compound & system & method & remark & in-plane IR intensity per cell (x + y) [km/mol] \\
\hline
Si(111), with one H on each top Si atom & band of the torsion of CH3 bonded to N (mixed with the torsion of CH3 bonded to C; Hf-N stretch of N bonded to two C and Hf; one mode per cell) at the reacting site after the step Si-H* + Hf(NEtMe)4 → Si-Hf(NEtMe)3* + HNEtMe, 1.2 nm² cell & DFT-PBEsol & not checked against measurements; the product may have lower forms; rough, from few k-points & 6.5 \\